Simulation summary

CaF2 in Fm-3m, (111) surface, 6.4 Å film
functional: DFT-PBE
surface energy γ: 0.37 J/m²
lab value: surface energy = 0.45 J/m² ((111) face, 298 K)

(11-20) hexagonal close-packed yttrium surface, 9.0 Å film
functional: DFT-PBEsol
surface energy γ: 1.12 J/m²

(0001) corundum-type indium oxide surface in #167, 7.2 Å film
functional: DFT (LDA)
surface energy γ: 1.34 J/m²

(010) GeSiC surface in #44, 6.9 Å film
functional: PET-OMat-S (machine-learned potential)
surface energy γ: 1.42 J/m²

tin monosulfide (SnS) in #62, (010)-oriented surface, 6.0 Å film
functional: WC
remark: doubtful: it includes the strain energy of another functional's geometry
surface energy γ: 0.58 J/m²

(100) B3Sb2As surface in #44, 7.2 Å film
functional: DFT-PBEsol
surface energy γ: 1.39 J/m²

Ni2AgSn in Fm-3m, (110) surface, 6.5 Å film
functional: BLYP
remark: doubtful: it includes the strain energy of another functional's geometry
surface energy γ: 0.60 J/m²

(100) MnFeGe2 surface in #4, 13.9 Å film
functional: SevenNet-l3i5 (machine-learned potential)
surface energy γ: 1.19 J/m²

aluminum arsenide (AlAs), (110)-oriented surface, 4.1 Å film
functional: PET-MAD-S 1.6+D3(BJ) (machine-learned potential)
surface energy γ: 0.81 J/m²

Al5InSb6 in P31m, (10-10) surface, 19.6 Å film
functional: PBE+D4
remark: doubtful: it includes the strain energy of another functional's geometry
surface energy γ: 0.67 J/m²

(11-20) LiYNCl surface in #160, 7.0 Å film
functional: WC
remark: doubtful: it includes the strain energy of another functional's geometry
surface energy γ: 1.08 J/m²

lithium tantalate (LiTaO3) in #63, (010)-oriented surface, 7.5 Å film
functional: PW91
remark: doubtful: it includes the strain energy of another functional's geometry
surface energy γ: 3.03 J/m²

Li2ClF in P4/mmm, (110) surface, 4.8 Å film
functional: r²SCAN+D3(BJ)
remark: doubtful: it includes the strain energy of another functional's geometry
surface energy γ: 0.13 J/m²

(010) WMo surface in #65, 11.1 Å film
functional: PET-OMAD-S (machine-learned potential)
surface energy γ: 3.25 J/m²

(100) B27 titanium monosilicide surface, 13.1 Å film
functional: DFT-PBE
surface energy γ: 2.33 J/m²

copper (Cu), (110)-oriented surface, 6.3 Å film
functional: DFT-PBEsol
surface energy γ: 1.86 J/m²
lab value: Cu (Fm-3m): mean surface energy = 1.75 J/m² (in ultra high vacuum or helium)